SnCd3Pb2Se6 (space group P3m1)
functional: M11
onset of strong absorption (10 per μm): 5.016 eV
reflectance at 589 nm: 23.57 %
refractive index at 589 nm: 2.887
extinction coefficient at 589 nm: 0.000
refractive index at 193 nm: 4.076
extinction coefficient at 193 nm: 2.404

Sn2CrO6 (space group P42/mnm), under uniaxial strain of -2.4% in the [110] direction
functional: LAK
onset of strong absorption (10 per μm): 1.480 eV
reflectance at 589 nm: 10.74 %
refractive index at 589 nm: 1.851
extinction coefficient at 589 nm: 0.408
refractive index at 193 nm: 1.816
extinction coefficient at 193 nm: 1.082

TiMgCl6 (space group R-3)
functional: DFT-r2SCAN
onset of strong absorption (10 per μm): 2.412 eV
reflectance at 589 nm: 20.95 %
refractive index at 589 nm: 2.688
extinction coefficient at 589 nm: 0.003
refractive index at 193 nm: 1.730
extinction coefficient at 193 nm: 0.940

Bi2GeN2O2 (space group P-3m1)
functional: HSEsol
onset of strong absorption (10 per μm): 2.814 eV
reflectance at 589 nm: 25.46 %
refractive index at 589 nm: 3.033
extinction coefficient at 589 nm: 0.109
refractive index at 193 nm: 1.933
extinction coefficient at 193 nm: 1.867

AlScLa2O6 (space group R-3)
functional: TASK
onset of strong absorption (10 per μm): 5.813 eV
reflectance at 589 nm: 11.49 %
refractive index at 589 nm: 2.025
extinction coefficient at 589 nm: 0.000
refractive index at 193 nm: 2.603
extinction coefficient at 193 nm: 0.742

GaCu2AsSe4 (space group I-4)
functional: DFT-PBEsol
onset of strong absorption (10 per μm): 1.076 eV
reflectance at 589 nm: 42.95 %
refractive index at 589 nm: 3.187
extinction coefficient at 589 nm: 2.194
refractive index at 193 nm: 1.518
extinction coefficient at 193 nm: 2.013

Hf2TeSeH2Br2 (space group Pm)
functional: GW (G₀W₀@r2SCAN)
onset of strong absorption (10 per μm): 3.030 eV
reflectance at 589 nm: 23.87 %
refractive index at 589 nm: 2.910
extinction coefficient at 589 nm: 0.000
refractive index at 193 nm: 2.448
extinction coefficient at 193 nm: 1.979

ordered ZnSe0.2Te0.8 (space group I-4), lattice fixed to that of Zn5STe4
functional: DFT-HSE06
onset of strong absorption (10 per μm): 3.418 eV
reflectance at 589 nm: 22.78 %
refractive index at 589 nm: 2.826
extinction coefficient at 589 nm: 0.001
refractive index at 193 nm: 1.828
extinction coefficient at 193 nm: 2.285

PtSn2HfS8 (space group P3m1), under biaxial strain of +3.6% in the (0001) plane
functional: TM
onset of strong absorption (10 per μm): 1.795 eV
reflectance at 589 nm: 34.52 %
refractive index at 589 nm: 3.606
extinction coefficient at 589 nm: 0.902
refractive index at 193 nm: 2.296
extinction coefficient at 193 nm: 1.861

Zn5MgS6 (space group C222), -3% [001] uniaxial strain, lateral dimensions fixed
functional: M05
onset of strong absorption (10 per μm): 5.736 eV
reflectance at 589 nm: 13.76 %
refractive index at 589 nm: 2.180
extinction coefficient at 589 nm: 0.000
refractive index at 193 nm: 3.095
extinction coefficient at 193 nm: 0.595

AuS2TaO7 (space group Cmcm)
functional: DD-r2SCANH
onset of strong absorption (10 per μm): 5.379 eV
reflectance at 589 nm: 10.52 %
refractive index at 589 nm: 1.960
extinction coefficient at 589 nm: 0.000
refractive index at 193 nm: 2.421
extinction coefficient at 193 nm: 0.500

TaAlSr2O6 (space group P4/mmm), P4/mmm configuration, 33% heteroatomic pairs
functional: DFT-HSE06
onset of strong absorption (10 per μm): 5.057 eV
reflectance at 589 nm: 10.77 %
refractive index at 589 nm: 1.977
extinction coefficient at 589 nm: 0.000
refractive index at 193 nm: 2.460
extinction coefficient at 193 nm: 0.612